* Ag$_{2}$GeS$_{3}$ in Cm: SOGGA density of states within about 0.4 eV of the Fermi level 0.395 states/eV per atom